First-principles data

## h-BN (P63/mmc), N on B's site next to a vacancy of B, at the measured lattice, charge +1, spin 1, about C2v symmetry, nucleus: B with 3 N at 1.47 to 1.48 Å, 2.46 Å from the atom with the most spin
HSE06 results
remark: in a test radical the isotropic part was over 25% off the all-electron value
principal ¹¹B hyperfine coupling constant of smallest magnitude: 2.13 MHz
¹¹B principal hyperfine component A2 (intermediate in magnitude): -2.29 MHz
boron-11 HFC principal value (largest in magnitude): -2.42 MHz
core-polarization correction to the ¹¹B Fermi-contact hyperfine coupling: -2.80 MHz